{"compound": "TlSe-type GaInSe2", "space_group": "I4/mcm", "method": "PET-OMAD-S (machine-learned potential)", "volume [Å³ per atom]": 25}
{"compound": "V5MoRu2C2N2", "space_group": "C2", "method": "r2SCAN", "volume [Å³ per atom]": 11}